DFT results

CH$_{4}$ on the clean bixbyite In$_{2}$O$_{3}$(111) surface (coverage 0.56 per nm², intact) was studied in HSE06-D3//r2SCAN+rVV10, where its adsorption energy (negative if bound) equals -0.31 eV.
The reaction O-H* + RuO4 → O-RuO3(OH)* at a full inhibitor layer of butyl(dimethylamino)dimethylsilane (bound by SiMe2(nBu)(NMe2) + H* → SiC6H15* + C2H7N; 2.1 per nm²) on amorphous SiO$_{2}$ with 4.1 OH per 100 Å² of surface (1.45 nm² cell, gas at 10 Pa) was studied in transition-state theory on optB88-vdW//r2SCAN+rVV10 (remark: not checked against measurements; one patch of a glass that a learned potential made; the product can fall back, so it assumes a further step that takes 1 s; the slab has a lower form; with estimated vibrations), where its log10 of the net rate per site in s⁻¹, ignoring competing reactions (150 °C) equals -21.5, its log10 of the net rate per site in s⁻¹, ignoring competing reactions (250 °C) equals -19.7 and its log10 of the net rate per site in s⁻¹, ignoring competing reactions (350 °C) equals -18.5.